Simulation summary

When a neutral Pb vacancy (site 2 of 2) in Mg2Pb3S5 (C2/m) (40-atom cell, from the pure elements) is calculated with LAK (remark: doubtful: it includes the strain energy of another functional's geometry), the formation energy E_f is 2.2 eV.
When Sr-site Ba (next to 8 Ag and 4 Zn) in orthorhombic Sr2Ag3Zn (Fmmm, No. 69) (1 out of 12) is calculated with hybrid DFT (HSE06), the electronic density of states near the Fermi level (within about 0.4 eV) is 0.450 states/eV per atom.